First-principles data

With r²SCAN, we obtain for a Ga atom (bonded to 4 O; 3.61 Å from the defect) at an O vacancy (charge +2; the missing O was bonded to 3 In; nearest metals In at 1.9 Å, In at 2.3 Å, In at 2.3 Å, Ga at 3.0 Å and Ga at 3.5 Å) in a-InGaZnO₄ (cooling rate 3 K/ps) (remark: not checked against measurements; a learned potential made the glass; without the cell's charged background, about 0.2 eV higher per unit of positive charge; with the core hole its sign may differ) an initial-state gallium 1s core-electron binding energy minus its mean value in the film without defects of -0.26 eV and an initial-state Ga 1s core-level shift (CLS) from the same atom's binding energy in the pristine structure of 0.14 eV.